Computed values

According to r²SCAN+rVV10, amorphous Ge0.06Sb0.34Se0.6 (remark: a learned potential made the glass) has an ion-clamped dielectric constant of 9.90 and a static dielectric constant of 26.0.